First-principles data

α-cristobalite SiO$_{2}$(101) with 4.9 Q³ silanols/nm², S atom (in C12H15HfS; bonded to H and Hf; accepting 2 H bonds from O) of the adsorbed product of the step O-Hf(MeCp)2(OMe)* + H2S → O-Hf(MeCp)2(SH)* + MeOH (earlier: Hf(MeCp)2Me(OMe) binds at O-H and loses Me as CH4), 0.61 nm⁻² coverage | r²SCAN ΔSCF on r²SCAN+rVV10 geometries (remark: its lab check passed, but had no case like this; the product may have lower forms) | core-level S 2p3/2 binding energy (from the vacuum level of the adsorbate-free surface, calibrated to one measured line) 167.87 eV
carbon (space group P6$_{3}$/mmc), graphite-like structure, [0001] tensile loading, zero lateral and shear stresses | r²SCAN+rVV10 | shortest C-C distance (among the unstrained crystal's neighbours, at the highest stress) 1.42 Å | longest C-C distance (among the unstrained crystal's neighbours, at the highest stress) 1.42 Å
GaN (P63mc) with Be on 6.25% of the Ga sites (2.7×10²¹ cm⁻³), periodic array of neutral dopants, at the undoped r2SCAN lattice, no spin-orbit coupling | TASK on r²SCAN geometries (remark: not checked against measurements) | Fermi level below the valence band edge (undoped host with as many holes in jellium) 0.273 eV
unimolecular gas-phase decomposition of Ti(NH$_{2}$)$_{4}$ to Ti(NH$_{2}$)$_{3}$ + NH$_{2}$ | CCSD(T)//ωB97X-D3(BJ) (remark: not checked against measurements) | bond dissociation energy at 0 K 3.80 eV
gas-phase EI fragmentation HfCl$_{2}$I + e⁻ → [HfCl$_{2}$]⁺ + I + 2e⁻ | B2GP-PLYP-D3(BJ)//ωB97X-D3(BJ) (remark: not checked against measurements) | thermochemical threshold energy at 0 K 11.25 eV
Ge(111) whose top-layer Ge atoms each carry one Cl, etch step (*Ge)3GeCl + H(g) → (*Ge)2GeHCl + *Ge• (H• breaking the Ge-Ge back bond), 1.25 nm² supercell | r²SCAN+rVV10 (remark: its electronic state is in doubt) | length of the new Ge-H bond in the product 1.53 Å
SiIOC(CH$_{3}$)(CHC(CH$_{3}$)(O)) adsorbed on the Si termination of PtSi(011) (unit cell with b < a < c) | r²SCAN+rVV10//rev-vdW-DF2 (remark: the same calculation in rev-vdW-DF2 missed its lab check) | formation energy (against CH4(g), H2O(g), SiH4(g), HI(g) and H2(g)) 1.62 eV
amorphous InGaZnO4 of low density (5.24 g/cm³), O atom (bonded to 1 In, 1 Ga and 1 Zn; 2.52 Å from the defect) at interstitial H (charge -1; as H on metal; nearest metals Ga at 1.6 Å, Ga at 1.8 Å, Ga at 2.6 Å, Zn at 2.7 Å and Zn at 3.4 Å) | LAK on r²SCAN geometries (remark: such values missed their lab check; a learned potential made the glass; usually not the lowest form at this charge) | quadrupole coupling C_Q of ¹⁷O 4.23 MHz
the gas-phase reaction SiH2F2 → SiHF + HF | optB88-vdW//PBE0-D3(BJ) (remark: the same calculation in ωB97M-V missed its lab check on main-group barriers) | activation enthalpy at 298 K (one step) 339.3 kJ/mol
gas-phase dissociative ionization e⁻ + Ti(C5Me5) → Ti⁺ + C5Me5 + 2 e⁻ | PBE0-D3(BJ)//ωB97X-D3(BJ) (remark: not checked against measurements; a ground state's spin is unsure) | thermochemical threshold energy at 0 K 9.97 eV
surface reaction Al(CH$_{3}$)F$_{2}$_ads → Al(CH$_{3}$)F_ads + F_ads on single-crystal W(110) | optB88-vdW//rev-vdW-DF2 (remark: the same calculation in rev-vdW-DF2 missed its lab check) | activation barrier from the adsorbed reactant 0.65 eV | energy of the transition state relative to the gas-phase reactant -1.23 eV
thermal ALD of MoSi2 on Si-terminated tetragonal MoSi2(112) from Mo(N(CH3)2)4, then SiCl4, then H2, doses: 10 Pa for 2 s then 100 Pa for 10 s then 100 Pa for 10 s, with 5 s purges | a mean-field microkinetic model on RPBE//rev-vdW-DF2 (worse than guessing on published processes) (remark: this model missed its lab check; growth from the precursor alone may be false; the model has no sink for the precursor's carbon, so any that stays limits growth; no growth of MoSi2; that may be false, as this functional puts deposition too far uphill) | net Mo growth per cycle (100 °C) 0.00 atoms/nm² | net Si growth per cycle (100 °C) 0.00 atoms/nm² | net Mo growth per cycle (200 °C) 0.00 atoms/nm² | net Si growth per cycle (200 °C) 0.00 atoms/nm² | net Mo growth per cycle (300 °C) 0.00 atoms/nm² | net Si growth per cycle (300 °C) 0.00 atoms/nm²
t-phase ZrO$_{2}$ (space group P42/nmc) with 6.25 cation% Si, +3% biaxial strain relative to the polar phase's (111) plane, lowest-energy orientation for this phase, one Zr$_{30}$Si$_{2}$O$_{64}$ SQS cell | r2SCAN meta-GGA (remark: the same calculation in r2SCAN+rVV10 missed its lab check; the tetragonal cell is distorted, and is tetragonal only on average) | mean static permittivity (at fixed strain) 29.6 | static permittivity normal to the film (at fixed strain, with its fourfold axis at about 55° to the film's normal) 23.3 | lowest principal static permittivity (at fixed strain) 21.1 | middle principal static permittivity (at fixed strain) 26.4 | highest principal static permittivity (at fixed strain) 41.4
a-In-Ga-O (cation ratio In:Ga = 1:2), O atom (bonded to 3 Ga; 3.76 Å from the defect) at interstitial H (charge -1; as a hydroxyl; nearest metals Ga at 2.4 Å, In at 2.5 Å, In at 2.8 Å, Ga at 2.9 Å and Ga at 3.0 Å) | r2SCAN meta-GGA (remark: such values missed their lab check; a learned potential made the glass; it may ionize in a larger cell; metals trap two of the electrons, and in HSE06 such forms are almost never as stable as charge +1) | quadrupole coupling C_Q of ¹⁷O 4.41 MHz | field-gradient asymmetry η 0.41
isolated neutral Cu–As atom pair, energies in the center-of-mass system, classical scattering by the repulsive branch of the lowest state identified | scalar-relativistic ωB97M-V (remark: not checked against measurements) | momentum-transfer cross section (at 100 eV) 3.60 Å² | momentum-transfer cross section (at 300 eV) 2.31 Å² | momentum-transfer cross section (at 1000 eV) 1.27 Å² | momentum-transfer cross section (at 3000 eV) 0.646 Å²
gas-phase reaction Al(CH3)3 + Si(OH)(OSiH3)3 → Al(OSi(OSiH3)3)(CH3)2 + CH4, second reactant: a molecular model of a lone silanol; surface modeled: silica | ωB97X-D3(BJ) (remark: the new group bends back onto the metal, which a surface may not allow) | reaction entropy at 298 K and 1 bar -71.6 J/(mol K) | zero-point contribution to the reaction enthalpy 6.8 kJ/mol
pre-reactive complex for the oxidative addition reaction Co(CO)$_{3}$ + HCl → CoHCl(CO)$_{3}$ in the gas phase, multiplicity: doublet | ωB97M-V//ωB97X-D3(BJ) (remark: not checked against measurements) | enthalpy at 298 K relative to the separated reactants -10.8 kJ/mol
metallic rhodium (space group Fm$\bar{3}$m), C hopping between interstitial positions, rate-limiting transition state for 3D diffusion, C adjacent to 4 Rh | r2SCAN meta-GGA (remark: rough, from a coarse k-mesh) | relaxation volume 11.2 Å³
hydroxylated anatase TiO$_{2}$(001) surface (4.7 terminal OH/nm²), surface O atom (bonded to H and 2 Ti, and to Ti of the adsorbate; 1.2 Å below the adsorbate-free surface's top heavy atom) beside the adsorbed product of the step O-Ti(OiPr)3* + H2O → O-Ti(OH)(OiPr)2* + iPrOH (earlier: Ti(OiPr)4 binds at O-H and loses OiPr as iPrOH), 0.78 nm⁻² coverage | HSE06 ΔSCF on r²SCAN+rVV10 geometries (remark: its lab check passed, but had no case like this; the real surface's full reconstruction is left out; the product may have lower forms) | core-level O 1s binding energy (from the vacuum level of the adsorbate-free surface, calibrated to one measured line) 537.32 eV | core-level O 1s binding-energy shift (relative to the substrate's own line) 1.56 eV
molybdenum (space group Im$\bar{3}$m), unsupported (111) film with a thickness of 0.73 nm, made, slab of 8 atomic layers, ordered H adlayer (5.8 atoms/nm²) on the top surface, 300 K, transport along [1$\bar{2}$1] | RPBE on rescaled r²SCAN geometries (remark: not checked against measurements) | ballistic conductance per width (Fermi level shifted by -0.2 eV) 5.91 G₀/nm | ballistic conductance per width (Fermi level shifted by -0.1 eV) 5.64 G₀/nm | ballistic conductance per width (Fermi level shifted by +0.1 eV) 5.17 G₀/nm | ballistic conductance per width (Fermi level shifted by +0.2 eV) 4.25 G₀/nm
bare Si(100), with buckled dimers (p(2×2)), C atom (bonded to H and 2 O, and to Si of the surface) of intact adsorbed HCOOH, coverage 0.85 per nm² | r²SCAN+rVV10 (remark: at best metastable, as a reacted form is lower) | bond length C-H 1.09 Å | shortest bond length C-O 1.38 Å | longest bond length C-O 1.47 Å | bond length C-Si (to the surface) 2.00 Å | height above the adsorbate-free surface's top heavy atom 1.5 Å
Sb adatom on a freestanding h-BN monolayer | dielectric-dependent range-separated hybrid r²SCAN | most stable charge with Fermi level in mid gap 0.00 e | highest stable charge 1 e | lowest stable charge -1 e
bixbyite indium sesquioxide (space group Ia$\bar{3}$), Cr at the In position (CrIn), C2-symmetric In site, charge +1, 2 unpaired electrons, no free-carrier scattering, 1e20 defects/cm³ | HSE06 (partly with r²SCAN force constants) + T-matrix and Boltzmann transport (remark: the same calculation in r2SCAN missed its lab check on dopants that give free carriers; the defect's scattering is probably a little low; leaves out scattering by the defect's spin or reorientation) | lattice thermal conductivity at 200 K 19.7 W/(m K) | lattice thermal conductivity at 400 K 8.82 W/(m K) | lattice thermal conductivity at 600 K 6.00 W/(m K)
rutile TiO2 with 1 Hf for Ti in 8 formula units, (110) film at +2% biaxial strain, space group C2/m | r²SCAN+rVV10 (remark: not checked against measurements; for one orientation of the dopants; its symmetry isn't settled) | effective coordination number of Hf 6 | largest displacement of Hf from its ideal site 0.00 Å | largest displacement of O from its ideal site 0.11 Å
clean ruthenium (0001) surface, ordered monolayer of the thiol C4H10S (R-SH → RS* + ½ H2, R = butyl) | r²SCAN+rVV10 on rev-vdW-DF2 geometries (remark: not checked against measurements; a small difference, which magnifies errors) | reaction energy per added molecule (on going from 3.97 to 4.54 per nm², negative if favourable) -2.7 eV | reaction energy per added molecule (on going from 4.54 to 5.29 per nm², negative if favourable) -2.4 eV
Ru on W's site in free-standing monolayer 2H-WSe2 | HSE06 hybrid DFT | most stable charge with Fermi level in mid gap 0.00 e | highest stable charge 1 e | lowest stable charge -1 e
Al(iPr-amd)(CH$_{3}$)* → Al(CH$_{3}$)* + iPr-amd* on Al/Co-terminated CoAl(110), iPr-amd: N,N'-diisopropylacetamidinate | harmonic transition-state theory on rev-vdW-DF2 (remark: this method missed its lab check on barriers) | log10 of the forward rate constant in s⁻¹ (200 °C) 6.6 | log10 of the forward rate constant in s⁻¹ (300 °C) 7.3 | log10 of the forward rate constant in s⁻¹ (400 °C) 7.9 | log10 of the backward rate constant in s⁻¹ (300 °C, per site at unit coverages) 6.7
pseudomorphic Nb on Os(0001) | r²SCAN+rVV10 | lower principal misfit strain (positive if stretched) (against its own bcc (110)) -17.1 % | higher principal misfit strain (positive if stretched) (against its own bcc (110)) 1.5 % | biaxial misfit strain (positive if stretched) (against fcc (111) at the same volume per atom) -6.9 %
isolated neutral W–Pb atom pair, lowest state identified, atoms colliding head-on, vs. initial relative kinetic energy | scalar-relativistic CCSD(T) (remark: not checked against measurements) | distance of closest approach (at 300 eV) 1.034 Å
aqueous equilibrium [Cd(H2O)7]²⁺ + C2H4O7P2⁴⁻ ⇌ [Cd(C2H4O7P2)(H2O)4]²⁻ + 3 H2O, ligand, in any protonation state: 1-hydroxyethane-1,1-diphosphonate | r²SCAN-D4/SMD//B3LYP-D4 with no outer waters (remark: the same calculation in ωB97M-V/SMD missed its lab check; the method's mean absolute error on like measurements is 8.8 log units) | log10 of the binding constant at 25 °C 27.9
alpha-gallium(III) nitride, B–vacancy defect pair (BGa–VN), charge +3, atom: N with 1 B at 1.52 Å and 3 Ga at 2.03 to 2.06 Å, 1.5 Å from the defect | r²SCAN ΔSCF (remark: such values missed their lab check) | core-level N 1s binding-energy shift (relative to the perfect crystal) 1.57 eV | initial-state part of the N 1s shift (relative to the perfect crystal) 1.53 eV | final-state (screening) part of the N 1s shift (relative to the perfect crystal) 0.04 eV
4H-SiC (space group P63mc), B on Si's site next to O on C's site, 4H polytype, charge 0, spin 1/2, on the hexagonal site of C and the quasi-cubic site of Si, about Cs symmetry, nucleus: C with 4 Si at 1.88 to 1.92 Å, 4.41 Å from the atom with the most spin | PBEsol on HSE06 geometries | isotropic ¹³C hyperfine coupling a 24.3 MHz | axial ¹³C hyperfine coupling b (A∥ = a + 2b) 1.06 MHz | net spin on the atom (in its Voronoi cell) 0.014 electrons